| Compound | Space group | Case | Method | Result |
|---|---|---|---|---|
| beta-silicon nitride | - | iron at the silicon position (FeSi), q = -1, S = 5/2, approximate Cs symmetry | DFT-HSE06 | net spin on all the Fe atoms 4.10 electrons; net spin on all the N atoms 0.77 electrons; net spin on all the Si atoms 0.13 electrons |
| diamond cubic Si | Fd-3m | interstitial Fe next to interstitial H, charge 0, spin 3/2, about Cs symmetry | DFT-HSE06 | net spin on all the Fe atoms 2.78 electrons; net spin on all the H atoms 0.02 electrons; net spin on all the Si atoms 0.21 electrons |